Crystal & Symmetry & System & Theory & Defect formation energy [eV] \\
\hline
Fe7Ni & I4/mmm & neutral Ni vacancy, 32-atom cell, Fe-rich & PBEsol & 2.34 \\